| Compound | System | Theory | Remark | Result |
|---|---|---|---|---|
| the reaction CF3C(O)CC(O)CF2O* → CF3C(O)CC(O)CFO* + F* on Cu(111) | - | RPBE//rev-vdW-DF2 | - | forward activation barrier from the adsorbed reactant 0.40 eV |
| a bilayer of α-In2Se3 (fourfold side up) on α-In2Se3 (fourfold side down) in AbBcA AcBbA stacking | under a vertical pressure of 1 GPa, sites lettered from the bottom, anions in capitals | rev-vdW-DF2 | not checked against measurements; a layer's own planes slip at some shifts, so it may keep its form only by symmetry; sensitive to the choice of valence shells | energy (enthalpy) relative to AbBcA BaCcB stacking 184.30 meV per unit cell; van der Waals gap (distance between facing atomic planes) 3.593 angstrom |
| surface reaction RuF5(ads) + AlH2(ads) → RuF4(ads) + AlH2F(ads) on Al-terminated RuAl(100) | - | optB88-vdW//rev-vdW-DF2 | the same calculation in rev-vdW-DF2 missed its lab check | ΔE‡ from the separately adsorbed reactants 0.88 eV |
| gaseous CuO2 | name: copper dioxide | ωB97X-D3(BJ) | a ground state's spin is unsure | ω_1 (harmonic, 4 modes in ascending order) 102 cm-1; ω_2 (harmonic, 4 modes in ascending order) 168 cm-1; ω_3 (harmonic, 4 modes in ascending order) 620 cm-1; ω_4 (harmonic, 4 modes in ascending order) 691 cm-1 |